crystal  space group  functional  minimum optical phonon frequency ω_min at the Γ point (imaginary modes negative) [1/cm]
NbZr4TiN6  P4mm  PET-OMat-S (machine-learned potential)  83.90